bcc tantalum metal, uniaxially strained by +2.4% along [111] by PET-OMat-S (machine-learned potential) → total energy per atom referenced to zero strain 3.678 meV per atom, stress along the uniaxial loading direction (positive for tension) 2.821 GPa
PdNiAuIn (space group Pmmm), -3% biaxial (001) strain at constant perpendicular cell length by SevenNet-0 (machine-learned potential) (remark: doubtful: it relaxed to a cell whose proportions differ from the given one's by over 8%) → total energy per atom referenced to zero strain 29.69 meV per atom, average in-plane stress (σxx + σyy)/2 (tensile > 0) -10.89 GPa